{"compound": "NiAgCu", "space_group": "P3m1", "method": "EAM (force field)", "c44 [GPa]": 27.84, "VRH Poisson's ratio": 0.383, "polycrystalline longitudinal elastic wave velocity v_l [km s⁻¹]": 4.123, "S-wave velocity of the polycrystalline material [km s⁻¹]": 1.798, "Debye temperature Θ_D from the average sound velocity [K]": 252.1}
{"compound": "CaSrTi2O6", "space_group": "Pmm2", "system": "-1.5% biaxial strain in the (001) plane", "method": "rigid-ion Morse (force field)", "remark": "doubtful: it relaxed to a cell whose proportions differ from the given one's by over 8%", "cell volume per atom [Å³ per atom]": 12}